DFT results

According to GGA-PBE, the (0001) face of lonsdaleite Ge (slab thickness 13.4 Å, H-passivated) has a surface energy relative to the bulk and H2 molecules of 0.294 J/m².
According to GGA-PBE, the (100) face of orthorhombic ordered Sn0.25Si0.75 (Pmma) (slab thickness 4.0 Å, H-passivated) has a surface energy relative to the bulk and H2 molecules of 0.152 J/m².